Simulation summary

| formula | symmetry | case | functional | remark | result |
|---|---|---|---|---|---|
| gas-phase dissociative electron attachment e⁻ + BH(OEt) → BH⁻ + OEt | - | - | PBE0-D3(BJ)//ωB97X-D3(BJ) | not checked against measurements; a structure keeps a stray imaginary mode | thermochemical onset at 0 K 4.87 eV |
| PdAl | P2_13 | N interstitial | r²SCAN | not checked against measurements | formation energy above that of the most favorable N site, at the Pd-rich extreme where the formation energy of a native defect falls to zero 0.00 eV; formation energy above that of the most favorable N site, at the Al-rich extreme where the formation energy of a native defect falls to zero 0.24 eV; defect formation energy relative to the lowest-energy N site, with chemical potentials halfway between their extremes 0.00 eV |
| Al/W co-doped tetragonal Hf0.5Zr0.5O2 (P42/nmc) with 6.25% Al and 3.12% W on the cation sites | - | stress-free, one quasi-random Zr15Hf14Al2WO64 cell | r²SCAN | the same calculation in r2SCAN+rVV10 missed its lab check; the tetragonal cell is distorted, and is tetragonal only on average; the cell is held, and may deform if free | tr(ε^S)/3 (static, relative) 61.6; smallest principal component of the clamped static dielectric tensor 19.1; middle eigenvalue of the static dielectric tensor at fixed strain 52.9; highest principal static k value at fixed strain 112.8 |
| SiH3N(CH3)2 adsorbed on Si-terminated ZrSi2(021) (axes c < a < b) | - | - | rev-vdW-DF2 | - | r_max(Si–H), adsorbate-internal bonds 1.63 angstrom |
| clean CoSi2(111) with the surface stacking sequence Si/Co/Si | - | Cl atom (in Cl3Zr; bonded to Zr) of reacted ZrCl4 (split into Cl3Zr (on Co and Si) and Cl (on Co and Si)), coverage 0.91 per nm² | PBEsol ΔSCF on r2SCAN+rVV10 geometries | its lab check passed, but had no case like this; other products may be lower | Fermi-referenced Cl 2p3/2 XPS binding energy calibrated to a single measured peak 198.17 eV |
| gaseous MoMe(CO)2 | - | name: dicarbonyl(methyl)molybdenum | B2GP-PLYP-D3(BJ)//ωB97X-D3(BJ) | not checked against measurements | vertical IE 7.62 eV; adiabatic IP 7.34 eV; vertical EA 1.50 eV |
| beta-silicon nitride | - | defect pair of a Si monovacancy and an O interstitial, charge -3, spin 1/2, about Cs symmetry, nucleus: Si with 4 N at 1.73 to 1.75 Å, 2.86 Å from the atom with the most spin | r2SCAN on HSE06 geometries | the isotropic part lacks core polarization | A_iso(²⁹Si) 0.26 MHz; anisotropic part b of the silicon-29 hyperfine interaction (where A∥ = a + 2b) -0.65 MHz |
| TiN (titanium nitride) | Fm-3m | unsupported (100) film with a thickness of 0.64 nm, made, 3 atomic layers, with 5.6 F atoms/nm² adsorbed in an ordered layer on the top face | PBEsol on rescaled r2SCAN geometries | not checked against measurements | energy of adsorption per fluorine atom from 1/2 F2, negative when bound, neglecting zero-point vibrations -4.00 eV |
| gas-phase dissociative electron attachment e⁻ + AlMe2(Me-amd) → AlMe(Me-amd)⁻ + CH3 | - | Me-amd: N,N'-dimethylacetamidinato | r2SCAN-D4//ωB97X-D3(BJ) | not checked against measurements | thermochemical onset at 0 K 3.09 eV |
| reaction cyclo[CH2CH2CH2CHCHCH]* → chd* + H* on Mo/N-terminated β-Mo2N(001) | - | chd: 1,3-cyclohexadiene | r2SCAN+rVV10//rev-vdW-DF2 | not checked against measurements | ΔrE for separately adsorbed species -0.25 eV |
| low-density amorphous InGaZnO4 (5.53 g/cm³) | - | In atom (neighbours O at 2.05, 2.08, 2.13, 2.20 and 2.26 Å; nearest metal Zn at 3.10 Å; 2.15 Å from the defect) at an O vacancy (charge +2; the missing O was bonded to 2 In, 1 Ga and 1 Zn; nearest metals Ga at 2.0 Å, Zn at 2.0 Å, In at 2.2 Å, In at 2.7 Å and In at 2.8 Å) | LAK on r2SCAN geometries | such values missed their lab check, which had only other elements; a learned potential made the glass | ¹¹⁵In quadrupolar coupling constant C_Q 269 MHz; quadrupolar asymmetry 0.79 |
| polar Pca2₁ HfO2 containing Sc on 12.5% of cation sites together with compensating O-site vacancies on 3.12% of O sites | - | stress-free, one quasi-random Hf28Sc4O62 cell, uniform polarization reversal with the polar and spacer layers swapping roles | GGA-PBEsol | not checked against measurements | transition-state energy for polarization switching, relative to the initial polar state 58.9 meV per formula unit; energy offset of the reversed-polarization state from the starting state, without dopant migration 28.7 meV per formula unit; ferroelectric polarization Ps along c, half of the total reversal 2P_s 45.4 μC/cm² |
| amorphous In-Ga oxide (In:Ga = 1:1) | - | O atom (bonded to 1 In and 2 Ga; 3.67 Å from the defect) at interstitial H (charge -1; as a hydroxyl; nearest metals Ga at 2.3 Å, In at 2.5 Å, In at 2.8 Å, In at 3.1 Å and In at 3.4 Å) | r²SCAN | such values missed their lab check; a learned potential made the glass; metals trap two of the electrons, and in HSE06 such forms are almost never as stable as charge +1; includes a lasting rearrangement of the glass | ¹⁷O quadrupolar coupling constant C_Q 6.30 MHz; quadrupolar asymmetry 0.25 |
| Si dangling bond (Ge, O, Si back bonds) near the interface in HfO2/SiO2/Si0.75Ge0.25(001) strained to match Si | - | 0.6 Å into the Si0.75Ge0.25 from interface 1, the upper (001) face of Si0.75Ge0.25 against SiO2, total charge 0, reaction: Si-H + HCl → Si-Cl + H2 | r2SCAN+rVV10 | one path at one site in one model; an end point may not be fully relaxed; not checked against measurements | initial-state energy EIS referenced to the isolated neutral passivated dangling bond and HCl(g) -1.01 eV; energy of the activated complex (ref. charge-neutral passivated site alone and free HCl) 1.61 eV; energy of the final configuration relative to an isolated uncharged passivated centre and one HCl molecule in vacuum -0.57 eV; asymptotic reaction energy (separated reactants to separated products) -0.68 eV |
| Ta-for-Ru substitution in amorphous Ru50Ta50 | - | mean over sites | r²SCAN | a learned potential made the glass | atoms-in-molecules (AIM) charge on Ta 0.74 e; Bader volume of Ta 14.7 Å^3; magnetic moment of Ta 0.0 μB; nearest-neighbor distance of Ta 2.52 angstrom |
| pre-reactive complex for MoCl5 + cyclo-(OSiH2OSiH2OSiH2OSiH2) → Mo(OSiH2OSiH2OSiH2OSiH2Cl)Cl4 (gas phase) | - | doublet; second reactant: a molecular model of a siloxane ring of four Si; surface modeled: silica | ωB97M-V//ωB97X-D3(BJ) | not checked against measurements | enthalpy change from the free reactants at 298 K -36.3 kJ/mol |